Simulation summary

the reaction Al(C2H5)3I* → Al(C2H5)3* + I* on Al/Cu-terminated θ-CuAl2(101)
functional: RPBE//rev-vdW-DF2
remark: only an estimate, as no saddle converged
activation barrier relative to the adsorbed reactant: 0.11 eV

substrate-free GeO<sub>2</sub> film (tetragonal rutile, P42/mnm) with (110) orientation and 4 layers of cations, 2×1 cell, with 2 NH3 taken up on each face per 36 Å² cell
functional: one-shot HSE06 on r²SCAN+rVV10 orbitals and geometries
remark: not checked against measurements
γ<sub>surf</sub> (mean of both faces, relative to the crystal and free NH3 at 0 K): -0.08 J/m2
ΔE vs. bulk rutile (P42/mnm) + free NH<sub>3</sub> at 0 K: -21.2 meV per cation
integral adsorption energy per NH<sub>3</sub>, starting from the uncovered film (negative for exothermic uptake): -1.232 eV

NbN (P-6m2), Bi migration by the vacancy mechanism, on Nb's site, paired with a vacancy of Nb
functional: DFT-r2SCAN
remark: not checked against measurements; activation energies built on it missed their lab check
migration barrier within the (001) plane: 3.15 eV
upper bound on the migration barrier for three-dimensional diffusion: 3.53 eV
E<sub>saddle</sub>,max (solute hops) − E<sub>min</sub> (solute–vacancy pair): 1.69 eV

a-InGaZnO (In:Ga:Zn = 3:2:1), O atom (bonded to 2 In and 1 Ga; 3.47 Å from the defect) at an O vacancy (charge 0; the missing O was bonded to 3 In; nearest metals In at 1.9 Å, In at 1.9 Å, In at 2.5 Å, In at 3.0 Å and Ga at 3.4 Å)
functional: HSE06 on r²SCAN geometries
remark: such values missed their lab check; a learned potential made the glass
¹⁷O C_Q: 4.43 MHz

monoclinic HfO2 (P21/c), Ta on Hf's site next to interstitial N, charge -3, spin 1/2, about C1 symmetry, nucleus: Hf with 7 O at 2.06 to 2.20 Å, 3.38 Å from the atom with the most spin
functional: DD-PBE0 on HSE06 geometries
remark: hardly checked against measurements for such a metal; the isotropic part lacks core polarization
¹⁷⁷Hf isotropic hyperfine parameter a<sub>iso</sub>: 9.81 MHz
axial part (A∥ − A<sub>iso</sub>)/2 of the ¹⁷⁷Hf hyperfine tensor: 0.45 MHz

4H-SiC (P63mc), vacancy of Si next to interstitial F, on the quasi-cubic site of Si, net spin 1 μB at charge -2 and 0 μB at charge -3
functional: DFT-HSE06
remark: such values missed their lab check
E<sub>rel</sub> (q = -2, from the q = -3 geometry): 0.40 eV
Huang–Rhys factor in charge state -2, starting from the geometry of charge state -3: 7.6
effective phonon frequency ħΩ for charge state -2 in the -2/-3 configuration coordinate diagram: 46 meV
E<sub>rel</sub> (q = -3, from the q = -2 geometry): 0.44 eV
Huang–Rhys factor in charge state -3, starting from the geometry of charge state -2: 8.2
effective phonon frequency ħΩ for charge state -3 in the -2/-3 configuration coordinate diagram: 47 meV

pristine TiN (100) facet, W atom (in Cl4W; bonded to 4 Cl, and to N and Ti of the surface) of reacted WCl6 (split into Cl4W (on N and Ti) and 2 × Cl (on Ti)), coverage 0.86 per nm²
functional: PBEsol ΔSCF on r²SCAN+rVV10 geometries
remark: not checked against measurements; other products may be lower; less sure for a transition metal in a compound
E<sub>B</sub>(W 4f7/2) + Φ(adsorbate-free surface) − E<sub>B</sub>(W 4f7/2 of W bonded to 6 Cl in gas-phase WCl<sub>6</sub>): -7.82 eV

cubic cobalt metal (Fm-3m, #225), Sn impurity on the (111) surface, unreconstructed, with the B step (close-packed, with a triangular microfacet), on the vicinal (332) surface with terraces 11.3 Å wide, one Sn per 7.3 Å of step, with Sn in place of a step-edge Co atom
functional: DFT-PBEsol
remark: converged only to about 0.04 eV
work-function shift Δφ with respect to the clean surface: 0.00 eV

the reaction Ir(C2H4)2(acac)* → Ir(CH3C(O)CC(CH3)O)(C2H4)2* + H* on Ir(211) precovered with 2.2 B per nm², 1.82 nm² cell, acac: acetylacetonate
functional: optB88-vdW//rev-vdW-DF2
remark: the same calculation in rev-vdW-DF2 missed its lab check on clean surfaces' barriers; it may split as it lands
activation barrier relative to the adsorbed reactant: 0.65 eV

transition state of the gas-phase oxidative addition Ru(acac)2(CO) + HI → RuH(acac)2I(CO), singlet path, step 2 of 2; acac: acetylacetonate
functional: ωB97X-D3(BJ)
d(I–H) for the bond broken by the reaction: 3.04 angstrom
Mayer bond order (MBO) of the I–H bond cleaved during the reaction: 0.00
Ru–I distance (bond formed in the reaction): 2.64 angstrom
Ru-I Mayer bond order (bond formed by the reaction): 1.06
Ru–H distance (bond formed in the reaction): 1.61 angstrom
Ru-H Mayer bond order (bond formed by the reaction): 0.60

indium gallium oxide (amorphous, 1 In per 1 Ga), Ga atom (bonded to 4 O; 2.72 Å from the defect) at interstitial H (charge +1; as a hydroxyl; nearest metals In at 2.5 Å, Ga at 2.5 Å, Ga at 2.7 Å, Ga at 3.1 Å and Ga at 3.1 Å)
functional: LAK on r²SCAN geometries
remark: such values missed their lab check; a learned potential made the glass; includes a lasting rearrangement of the glass
⁷¹Ga quadrupolar coupling constant C_Q: 16.5 MHz

cubic Ga<sub>3</sub>AlP<sub>4</sub> (P-43m, #215), Y<sub>Ga</sub>, an ordered alloy
functional: r²SCAN with HSE06 band edges
only stable charge state q: 0.00 e

HfZrO4 (Pc), W on Hf's site, polar orthorhombic phase, Hf and Zr in alternate (001) planes, charge 0, spin 1, about C1 symmetry, nucleus: Zr with 7 O at 2.04 to 2.26 Å, 3.44 Å from the atom with the most spin
functional: DFT-HSE06
site spin magnetisation (Voronoi-cell integration): 0.005 electrons
integrated s spin density inside the atomic PAW sphere: 0.002 electrons
d-orbital spin population in the atom's PAW sphere: 0.003 electrons

cubic Mg<sub>3</sub>CdTe<sub>4</sub> (P-43m, #215), Zr<sub>Cd</sub>, an ordered alloy
functional: DD-RSH-CAM
Zr–Te nearest-neighbour bond length for charge +2: 2.76 angstrom
off-centre displacement of the Zr atom at charge +2: 0.01 angstrom
Zr–Te nearest-neighbour bond length for charge 0: 2.88 angstrom
off-centre displacement of the Zr atom at charge 0: 0.00 angstrom

a-InGaZnO (In:Ga:Zn = 2:1:3), Zn atom (bonded to 3 O; 3.68 Å from the defect) at an O vacancy holding one H (charge -1; as H on metal; the missing O was bonded to 3 In and 1 Zn; nearest metals In at 2.0 Å, In at 2.1 Å, Zn at 2.4 Å, Zn at 3.2 Å and Zn at 3.2 Å)
functional: DFT-r2SCAN
remark: such values missed their lab check; a learned potential made the glass; it may ionize in a larger cell; metals trap two of the electrons, and in HSE06 such forms are almost never as stable as charge +1; includes a lasting rearrangement of the glass
⁶⁷Zn quadrupole coupling constant (C_Q): -17.6 MHz
asymmetry η<sub>Q</sub> of the quadrupole coupling tensor: 0.76

zinc-blende boron monophosphide, Pt<sub>i</sub>
functional: r²SCAN with HSE06 band edges
remark: a lower state may be missing; spin-orbit coupling matters here, and is left out; less sure for a partly filled d or f shell
(+/0) charge transition level above the VBM: 0.53 eV
(+/0) charge transition level below the CBM: 1.43 eV

Si dangling bond (backed by two Si and one O) with added Cl near the interface of SiO2 on Si0.75Ge0.25(001) strained to Si, 0.8 Å into the Si0.75Ge0.25 from interface 2
functional: HISS
remark: one site in one model; the site was built around H, so may be tight; a lower structure may be missing; not checked against measurements
energy released on binding a free Cl atom, with the defect in charge state 0 both before and after: 2.70 eV
Cl binding energy E<sub>b</sub> (free-atom reference, E<sub>F</sub> at the Si<sub>0.75</sub>Ge<sub>0.25</sub> VBM, positive = bound): 2.28 eV
E<sub>bind</sub>(Cl) (isolated-atom reference, exothermic positive, E<sub>F</sub> at midgap of Si<sub>0.75</sub>Ge<sub>0.25</sub>): 2.70 eV
E<sub>b</sub> vs. free Cl atom (E<sub>F</sub> = E<sub>c</sub> of Si<sub>0.75</sub>Ge<sub>0.25</sub>, > 0 if bound): 2.70 eV

diffusion of F_i along the (101) twin interface in TiSi<sub>2</sub> (Strukturbericht C54), with a the shortest axis and c the longest
functional: DFT-r2SCAN
remark: not checked against measurements; some host atoms leave their sites in the lowest form
segregation energy relative to the same defect in bulk TiSi<sub>2</sub> (negative = favourable): -0.33 eV

wurtzite zinc(II) oxide (P6<sub>3</sub>mc, #186), Co<sub>Zn</sub>, neutral, 3 unpaired electrons, averaged over directions
functional: PBEsol (partly with r²SCAN force constants) + T-matrix and Boltzmann transport
remark: the same calculation in r2SCAN missed its lab check; leaves out scattering by the defect's spin or reorientation; the change in the bonds probably reaches beyond the atoms calculated; sensitive to a small gap between the defect's levels
critical defect concentration for a 10% drop in κ<sub>L</sub> at 300 K: 3.8e+20 cm⁻³

amorphous In-Ga-Zn oxide (In:Ga:Zn = 1:1:2), O atom (of a hydroxyl; neighbours Zn at 2.08 Å (which has 4 O), Zn at 2.11 Å (4 O), In at 2.13 Å (5 O); H at 0.988 Å; 0.99 Å from the defect) at interstitial H (charge +1; as a hydroxyl; nearest metals Zn at 2.4 Å, Zn at 2.6 Å, Ga at 2.6 Å, In at 2.8 Å and Ga at 2.8 Å)
functional: LAK with a full core hole on r²SCAN geometries
remark: such values missed their lab check; a learned potential made the glass
O K-edge onset energy relative to that of the same atom in the defect-free cell: 2.53 eV
O K-edge NEXAFS centroid shift referenced to the same atom without the defect: 0.93 eV

the transition state of the gas-phase ligand exchange IrCl(CO)3 + SiH3N(CH3)2 → Ir(N(CH3)2)(CO)3 + SiH3Cl, singlet path
functional: ωB97X-D3(BJ)
imaginary frequency magnitude: 32 cm⁻¹
C–N distance for the extra bond between the two reactants: 3.90 angstrom
MBO of the extra C–N bond between the two reactants: 0.12
Σq_Hirshfeld (atoms of reactant 1): 0.08 e

fourth transition state in the aqueous oxidation of the Si-Si bond of SiF3-SiH3 (a cluster model of silicon) by HO2⁻, 3 further explicit waters, etchant at 1 mol/L, multistep oxidation; at this point: Si-O forms, Si-Si breaks, O-O breaks and H transfer
functional: ωB97M-V/SMD//B3LYP-D4
Wiberg bond index (WBI) for the Si-Si bond to the departing group: 0.63
charge of the central Si in Knizia's intrinsic atomic orbital scheme: 1.77 e
IAO charge on the leaving Si: 0.30 e

otherwise clean Si(001)-(2×1) with a Ge top layer, reaction SiHCl* → SiCl* + H* (decomposition of an adsorbed fragment; the group's H moves to a surface Ge atom that is bonded to its site) bridging neighbouring atoms of two dimers in one row (Ge and Ge), 2.36 nm² cell
functional: transition-state theory on r²SCAN+rVV10
remark: this method missed its lab check on barriers; the reference surface relaxed to a lower form
log10 of the rate coefficient for crossing the barrier, in s⁻¹, at 400 °C: 6.3
log10 of the rate coefficient for crossing the barrier, in s⁻¹, at 600 °C: 8.0
log10 of the rate coefficient for crossing the barrier, in s⁻¹, at 800 °C: 9.0
log10 of the rate coefficient for crossing the barrier, in s⁻¹, at 1000 °C: 9.7

indium gallium oxide (amorphous, 2 In per 1 Ga), O atom (bonded to 3 In; 3.30 Å from the defect) at an O vacancy holding one H (charge -1; as H on metal; the missing O was bonded to 4 In; nearest metals In at 2.0 Å, In at 2.2 Å, In at 2.4 Å, In at 2.6 Å and Ga at 3.4 Å)
functional: DFT-r2SCAN
remark: such values missed their lab check; a learned potential made the glass; it may ionize in a larger cell; metals trap two of the electrons, and in HSE06 such forms are almost never as stable as charge +1; includes a lasting rearrangement of the glass
¹⁷O C_Q: 5.51 MHz
asymmetry η<sub>Q</sub> of the quadrupole coupling tensor: 0.29

reaction WH2Cp2(g) + 10 H2O(g) → W(s) + 10 CO(g) + 16 H2(g)
functional: ωB97M(2) with measured sublimation enthalpies
remark: the same calculation in ωB97M-V missed its lab check
enthalpy change of the reaction at 298 K: 11.40 eV

AlN(10-10) fully covered by NH<sub>2</sub> on the top Al sites and H on the top N sites, one per site, reaction N-AlMe2* + NH2 → N-AlMe(NH2)* + Me (ligand's substitution by a radical; following N-H* + AlMe3 → N-AlMe2* + CH4; the grafted Al is bonded to one N and one NH2 of the surface), 0.93 nm² cell
functional: rev-vdW-DF2//r²SCAN+rVV10
remark: not checked against measurements
precursor-state adsorption energy before reaction (negative = bound): -0.37 eV
ΔE<sub>rxn</sub> from the separated reactants to the separated products: -1.25 eV
reaction energy excluding product desorption (separated reactants to adsorbed products): -1.44 eV
energy required to desorb the gaseous product: 0.19 eV

bare θ-TaN(0001), ending in Ta, ordered monolayer of the phosphonic acid C12H27O3P (R-PO(OH)2 → RPO3H* + ½ H2, R = dodecyl), 3.84 molecules per nm², 2 per cell
functional: BEEF-vdW on rev-vdW-DF2 geometries
remark: not checked against measurements; the uncoated surface has a lower, rebuilt form; a head's P has sunk onto the metal, so it's no plain phosphonate; a packing with broken molecules is lower, so the layer may not last; a proton has passed between the heads, so the equation gives their average form
energy change per molecule on reaction of the gas with the uncoated surface (negative if energy is released): -3.51 eV

1.5% biaxially compressed SiO<sub>2</sub>/Si(001), Si atom (bonded to 4 O at 1.61 to 1.62 Å; bonded to the added O; 3.4 Å into the amorphous SiO2 from the interface) at interstitial O (charge -1; spin moment 1 μB; 4.1 Å into the amorphous SiO2 from the interface) in a stack
functional: PBEsol ΔSCF on HSE06 geometries
remark: atoms' shifts narrowly missed their lab check; one small model of the interface; includes a wider rearrangement of the stack; atoms move off their sites; a lower structure may be missing; the frozen core made Si's shifts 12% too large in test molecules
ΔE<sub>B</sub>^final(Si 2p), screening term only, vs. the same atom without the defect: -0.02 eV

adsorbed HCHO on a ruthenium (0001) surface already covered with 1.3 ethylbenzene molecules per square nanometer, 1.59 nm² cell, PhEt: ethylbenzene
functional: optB88-vdW//rev-vdW-DF2
remark: the same calculation in rev-vdW-DF2 missed its lab check on clean surfaces; the clean surface's cell may differ in width
weakening of adsorption relative to the clean surface (positive if weaker): -0.02 eV

otherwise clean Ge(001)-(2×1) surface, reaction GaCl2* → GaCl* + Cl* (decomposition of an adsorbed fragment; the group's Cl moves to a surface Ge atom that is two bonds from its site, and its Ga atom bonds to a surface Ge atom that is two bonds from its site) at the two atoms of one dimer (Ge-GaCl2 and Ge-Cl), 2.56 nm² cell
functional: r²SCAN+rVV10
remark: not checked against measurements
ΔE to the best-site product found: -0.28 eV

Ga diffusion along the Σ5 (310)[001] symmetric tilt grain boundary in fcc Rh
functional: RPBE
remark: the same calculation in r2SCAN missed its lab check; may depend on the cell's width
activation energy for diffusion along [001] (including any defect formation energy): 1.91 eV
change in diffusion activation energy from bulk to boundary (direction of lowest activation energy): -1.71 eV
activation energy of the triple product sδD_gb minus that of bulk diffusion (easiest direction): -1.99 eV

a-InGaZnO (In:Ga:Zn = 1:2:1), Ga atom (bonded to 4 O; 3.50 Å from the defect) at an O vacancy holding one H (charge -1; as H on metal; the missing O was bonded to 1 In, 1 Ga and 1 Zn; nearest metals In at 1.6 Å, Zn at 1.9 Å, Ga at 2.1 Å, Ga at 3.1 Å and Ga at 3.3 Å)
functional: DFT-r2SCAN
remark: not checked against measurements; a learned potential made the glass; it may ionize in a larger cell; metals trap two of the electrons, and in HSE06 such forms are almost never as stable as charge +1; includes a lasting rearrangement of the glass; without the cell's charged background, about 0.2 eV higher per unit of positive charge; with the core hole its sign may differ
Ga 1s BE shift (initial state only) vs. mean Ga BE of the defect-free film: -0.14 eV
Ga 1s binding energy shift in the initial-state approximation, relative to the same atom without the defect: -0.06 eV